First-principles data

Task: estimate the r²SCAN+rVV10 result for Lu₂Y₂C₃ (Cmmm, No. 65).
Answer: enthalpy of formation -0.40 eV atom⁻¹

Q: What does r2SCAN give for hexagonal perovskite Ba₅Ta₄O₁₅(10-13) surface?
A: The surface energy per unit area is 0.92 J/m2.

Q: What does HSE06 give for NdTaO₄ (I-4, No. 82) (remark: 4f levels left out)?
A: The calculated minimum direct band gap is 5.94 eV.

Task: estimate the r²SCAN+rVV10 result for the (20-3) surface of TaOBr3 (C2/m).
Answer: surface energy per unit area 0.14 J/m2

Q: What does r2SCAN give for Hf₂SiSe₂ (R-3m, No. 166)?
A: The calculated bandgap is 0.00 eV.

Task: estimate the r2SCAN result for Co31Pt9Cu6Ge2 (Cm) (remark: the magnetic order is undecided).
Answer: net spin moment 1.25 Bohr magnetons per atom

Q: What does HSE06 give for ordered Hf₀.₅Zr₀.₅Te₀.₅Se₁.₅ (C2/m, No. 12)?
A: The calculated minimum direct band gap is 0.55 eV, the calculated E_gap with SO coupling is 0.25 eV, the density is 5.90 g/cc and the formation energy with respect to competing phases is 12 meV/atom.

Q: What does r²SCAN+rVV10 give for AgS₂ (Pa-3, No. 205)?
A: The net spin moment is 0.00 Bohr magnetons per atom.

Task: estimate the r2SCAN result for CuTi₆N₃S₆ (P-31m, No. 162).
Answer: enthalpy of formation -1.50 eV atom⁻¹

Q: What does HSE06 give for LiHfSnP₃ (P-3m1, No. 164)?
A: The calculated bandgap is 0.00 eV.

Task: estimate the r²SCAN+rVV10 result for the (011) surface of Cs3CaSn2Br9 (Pnma).
Answer: ionization potential (IP) 4.71 eV

Task: estimate the r2SCAN result for CsRb2SeF (Pna21).
Answer: enthalpy of formation -1.91 eV atom⁻¹

Task: estimate the r2SCAN result for the (011) surface of Li3Ca2PN4 (P21/m).
Answer: surface energy per unit area 1.12 J/m2

Q: What does r2SCAN give for In8W7Se15S7 (P-3)?
A: The net spin moment is 0.00 Bohr magnetons per atom.

Task: estimate the r2SCAN result for Zr₂PbN (P6₃/mmc, No. 194).
Answer: shear modulus 62 GPa and Young's modulus 162 GPa

Task: estimate the r²SCAN+U result for LiBaCuF6 (P312).
Answer: volume 14.4 Å³/atom

Q: What does r2SCAN give for CoPt₂Sn₃ (P6₃/mmc, No. 194) (remark: the magnetic order is undecided)?
A: The net spin moment is 0.00 Bohr magnetons per atom.

Q: What does r2SCAN give for Mg14Pt16Tl3 (P4/mmm)?
A: The volume is 16.9 Å³/atom.

Q: What does r2SCAN give for Zn₄P₆N₁₂S (I-43m, No. 217)?
A: The shear modulus is 87 GPa and the Young's modulus is 223 GPa.

Task: estimate the r2SCAN result for VMo₇(103) surface (P4/mmm, No. 123).
Answer: surface energy per unit area 3.38 J/m2

Task: estimate the band alignment (HSE06, as a correction to r²SCAN) result for the (100) surface of LaLuO3 (Pnma).
Answer: barrier height for electron injection from InP (HSE06) 4.10 eV, valence-band discontinuity ΔEv seen by holes from InP (HSE06 hybrid functional) 0.90 eV and limiting energy barrier from InP at the lowest-energy facet with the HSE06 hybrid functional 0.90 eV

Q: What does r2SCAN give for Co₁₁Ga (P-3m1, No. 164)?
A: The volume is 10.9 Å³/atom.

Task: estimate the r2SCAN result for La₆Sn₂C (Fm-3m, No. 225).
Answer: enthalpy of formation -0.58 eV atom⁻¹

Task: estimate the HSE06+D3 result for CuSi2P3 (Cmc21).
Answer: net spin moment 0.00 Bohr magnetons per atom

Task: estimate the r²SCAN, harmonic result for NbVO₅ (Pnma, No. 62).
Answer: lowest optical phonon frequency ω_opt(Γ) in r2SCAN (< 0 if imaginary) -39 cm^-1, max. phonon frequency at q = 0 (r2SCAN, without NAC) 1046 cm^-1, lowest cell-doubling phonon frequency (r2SCAN, negative if imaginary) -35 cm^-1, r²SCAN minimum phonon frequency (negative if imaginary, otherwise set to 0) -39 cm^-1 and phonon cutoff frequency from r2SCAN 1049 cm^-1

Task: estimate the r2SCAN result for InAlSe3 (Cc).
Answer: enthalpy of formation -0.86 eV atom⁻¹

Q: What does r2SCAN give for RbFe₁₂Co₁₄Ga₄ (P3m1, No. 156) (remark: the magnetic order is undecided)?
A: The net spin moment is 1.93 Bohr magnetons per atom.

Task: estimate the r2SCAN result for TaAs (P6₃/mmc, No. 194).
Answer: density 12.11 g/cc, E_coh 5.61 eV atom⁻¹ and total DOS at the Fermi energy 0.165 per eV per atom

Q: What does HSE06 give for CsCu₂NbSe₄ (Ama2, No. 40)?
A: The calculated bandgap is 2.48 eV.

Q: What does r2SCAN give for Zn₂Ti₅O₁₂ (C2/m, No. 12)?
A: The density is 4.30 g/cc, the formation energy with respect to competing phases is 23 meV/atom and the E_coh is 6.14 eV atom⁻¹.

Task: estimate the r2SCAN result for CrCo₇As₂₄ (R-3, No. 148).
Answer: shear modulus 89 GPa and Young's modulus 213 GPa

Q: What does HSE06 give for Ca₂Ge₇O₁₆ (P-4b2, No. 117)?
A: The calculated bandgap is 5.08 eV.
Experiment gives Ca2Ge7O16 (P-4b2) an optical gap of 5.5 eV (powder, diffuse reflectance).